{"formula": "Mo₄Ru₂NiAl₉ intermetallic", "sg": "P4mm", "case": "fixed Ti₄Ru₂NiAl₉ cell", "xc": "revTPSS", "density of electronic states g(E) within roughly 0.4 eV on either side of the Fermi level [states/eV per atom]": 0.879}
{"formula": "UCo₂Ni₂In intermetallic", "sg": "C222₁", "xc": "DFT (r2SCAN)", "density of electronic states g(E) within roughly 0.4 eV on either side of the Fermi level [states/eV per atom]": 0.988, "relative energy E_rel (reference: Imm2 ordering) [meV/atom]": -6.092}
{"formula": "Pt₅Ag₃ intermetallic", "sg": "Amm2", "case": "biaxially strained by +1% in the (001) plane", "xc": "EAM (force field)", "mean atomic volume [Å3/atom]": 15.3}
{"formula": "TaCoNi₂ intermetallic", "sg": "Amm2", "xc": "vdW-DF2", "calculated electronic band gap [eV]": 0.00}